Calculated properties

With DFT (PBEsol), we obtain for Ba2SmCu3O7 [Pmmm] a longest distance from Sm to its first shell of neighbours of 2.419 Å.